First-principles data

Ga<sub>2</sub>GeSe in I-42d by G0W0@r2SCAN, with spin-orbit coupling where it matters, at 300 K -> density-of-states mass of the holes by G0W0 0.89 mₑ